Computed values

r2SCAN meta-GGA predicts that Pt$_{2}$GaSi [P2$_{1}$/m] has a closest atom–atom distance of 2.406 Å.